## first transition state in the aqueous cleavage of the Si-Si bond of Si(SiH3)2(OH)-SiH3 (a cluster model of silicon) by water, 3 further explicit waters, in pure water, associative path; at this point: Si-O forms and 2 H transfers
B3LYP-D4/C-PCM results
length of the Si–Si bond to the leaving group: 2.578 Å
imaginary frequency (absolute value): 403 cm-1
incipient Si–O bond length: 1.808 Å
entering group–reaction centre–leaving group angle: 174 °

## conversion of adsorbed CoH(PF3)4 and adsorbed hydrogen into adsorbed Co(PF3)4 and adsorbed H2 on Al/Co-terminated CoAl(110)
rev-vdW-DF2 results
remark: this method missed its lab check; only an estimate, as no saddle converged
activation energy E_a (reference: reactants adsorbed separately): 0.68 eV

## gas-phase reaction TiCl4 + SiH4 → TiHCl3 + SiH3Cl
r²SCAN-D4//PBE0-D3(BJ) results
remark: not checked against measurements
ΔH_298K for the reaction: 102.6 kJ/mol

## phosphosilicate glass with one P to eight Si (modelled as Si32P4O74), reaction P-O + HF → P-F + H-O of one molecule with one P-O bond, at one 1.59 Å bond picked for a low product, with the attacked P bonded to 4 O, and the leaving O to 2 P at an angle of 132° to the bond
r²SCAN on r²SCAN+rVV10 geometries results
remark: barely checked against measurements; the glass is a bond-switching model; other bonds change too; probably about 0.2 eV too low, to judge by coupled cluster on molecules; the highest of 2 saddles; the H passes by way of another atom; a higher saddle may lie on the way
E(TS) − E(free molecule) − E(empty glass): 1.01 eV
barrier to reaction from the molecule's energetically most favourable state beside the bond: 1.61 eV

## SiO2 (amorphous, Si-CH3 coverage 4.1 nm⁻²), C atom (in a molecule with no bond to the surface; bonded to H and 2 C) of intact adsorbed hexafluoroacetylacetone (enol), adsorbed at a surface density of 0.69 × 10¹⁴ per cm²
HSE06 ΔSCF on r²SCAN+rVV10 geometries results
remark: not checked against measurements; one small patch, and a learned potential made the glass; at best metastable, as a reacted form is lower
ΔBE(C 1s) vs. C bonded to H and 2 C in Hhfac(g): -1.30 eV

## beta-Si3N4, scandium incorporated on the silicon sublattice, ground-state structure at each charge state q
HSE06 results
remark: the supercell may bias an open shell's anisotropy; not checked against measurements
(0/-1) charge transition level above the VBM at -1.5% hydrostatic volume change: 0.587 eV
(0/-1) charge transition level above the VBM at +1.5% hydrostatic volume change: 0.593 eV
ε(0/-1) − E_VBM at -2% biaxial (001) strain: 0.454 eV
ε(0/-1) − E_VBM at +2% biaxial (001) strain: 0.745 eV
(0/-1) charge transition level above the VBM at -1% strain under uniaxial stress along [100], most favorable defect orientation: 0.576 eV
(0/-1) charge transition level above the VBM at +1% strain under uniaxial stress along [100], most favorable defect orientation: 0.622 eV

## CH3C(C)CHC(ads) on O-precovered Ru(0001) with an O areal density of 11.8 × 10^14 cm⁻², 1.02 nm² surface supercell
rev-vdW-DF2 results
minimum bond length from adsorbed-species carbon to surface ruthenium: 2.00 Å
longest C-C bond length in the adsorbate: 1.49 Å
maximum C-H bond length within the adsorbate: 1.10 Å

## 4H-SiC [P63mc], Hg on Si's site, in its lowest form at each charge
HSE06 results
remark: not checked against measurements
shift of the defect formation energy on -1.5% hydrostatic volume change, q = -2, Fermi level pinned at the valence band maximum: 266 meV
shift of the defect formation energy on +1.5% hydrostatic volume change, q = -2, Fermi level pinned at the valence band maximum: -262 meV
change in defect formation energy at -2% biaxial strain in the (001) plane for charge state -2, with the Fermi level at the VBM: 463 meV
change in defect formation energy at +2% biaxial strain in the (001) plane for charge state -2, with the Fermi level at the VBM: -807 meV
formation enthalpy change of the defect in charge state -2 with uniaxial loading along [100] to -1% strain, preferred orientation, Fermi energy at the valence-band edge: -15 meV
formation enthalpy change of the defect in charge state -2 with uniaxial loading along [100] to +1% strain, preferred orientation, Fermi energy at the valence-band edge: -199 meV

## Cu(111) slab, initially bare, with O surface coverage of 13.7 atoms per square nanometre, reaction O(g) → O(surface), surface unit cell of 0.66 nm²
rev-vdW-DF2//r²SCAN+rVV10 results
remark: r2SCAN+rVV10 missed its lab check; a rebuilt layer, which a real surface needn't reach
mean differential reaction energy over the range from zero to this coverage: -4.55 eV

## gaseous GaH2(OtBu), name: (tert-butoxo)dihydridogallium
r²SCAN-D4//ωB97X-D3(BJ) results
remark: not checked against measurements
adiabatic ionisation energy: 8.72 eV
electron affinity (adiabatic): 0.38 eV
vertical photodetachment energy of the anion: 1.25 eV

## MoI4 + Si2H6 → MoHI3 + SiH3SiH2I (gas-phase ligand exchange)
PW6B95-D3(BJ)//ωB97X-D3(BJ) results
remark: not checked against measurements
298 K reaction enthalpy: 58.0 kJ/mol

## aqueous reaction H2O + H15FOSi10 (SMILES O[Si]1(F)[SiH]2[SiH2][SiH]3[SiH2][SiH]([SiH2]2)[SiH2][SiH]1[SiH2]3) → H17FO2Si10 (SMILES O[Si](O)(F)[SiH]1[SiH2][SiH]2[SiH2][SiH2][SiH2][SiH]([SiH2]2)[SiH2]1), pure water as a continuum only, non-dissociated solutes at 1 mol/L
ωB97M-V/SMD//B3LYP-D4 results
remark: checked against only a few measurements
change in Gibbs energy on reaction at 25 °C: -79.3 kJ/mol
Δ_rE (electronic): -103.6 kJ/mol

## clean Si0.25Ge0.75(001)-2×1, band of the umbrella of SiH3 bonded to Si (one mode per cell) at the reacting site after the step Si2H6(g) → Si2H5* + H* (at the two atoms of one dimer (bare Si and bare Si)), 2.5 nm² supercell
PBEsol results
remark: not checked against measurements; the product may have lower forms; rough, from few k-points
integrated IR absorption intensity per cell, summed over both in-plane polarisations: 500 km/mol

## Gd substituting for Hf paired with an O vacancy at the 180° domain wall on (010) in polar orthorhombic (Pca2₁) Hf0.5Zr0.5O2, X_2^- mode changes sign across the DW, polar layers unshifted (locally Pbca), [001] layered cation ordering, q = +1, pair at (0, 0, 0) and (0.25, -0.25, 0.25) in the nonpolar reference cell, O_3c site, 1 pair/53 Å² of DW, DW motion by O shifts across the cation plane
PBEsol on r²SCAN+rVV10 geometries results
remark: not checked against measurements; uncorrected for its images' field, which can attract the wall
E_a for the wall step through the defect, easier direction: 0.836 eV
domain-wall step barrier through the defect, harder direction: 0.970 eV
overall activation energy for the domain wall to cross the defect, easier direction: 0.923 eV
overall energy barrier for the domain wall to pass the defect, harder direction: 0.970 eV

## CsCl-type IrAl(110) / 7.9 N atoms nm⁻² / CsCl-type IrAl(110), stack order bottom → top, close-packed rows ∥
r²SCAN + Landauer transport results
remark: this method missed its lab check on sharp joins of pure metals; an idealized interface; a lower structure may exist
RA: 7.68 fΩ m²
mean electron reflection probability: 70.3 %
G/A (Landauer): 0.09155 ×10¹⁵ S/m²

## InGaZnO4 [P2/m], Os on Ga's site, Ga and Zn ordered in rows, charge +3, spin 1, about Cs symmetry, nucleus: In with 6 O at 2.14 to 2.39 Å, 3.72 Å from the atom with the most spin
HSE06 results
C_Q(¹¹⁵In): 239 MHz
asymmetry parameter η: 0.45
site spin magnetisation (Voronoi-cell integration): 0.003 electrons
PAW-sphere p spin population of the atom: 0.001 electrons
N_d↑ − N_d↓ in the atom's PAW sphere: 0.002 electrons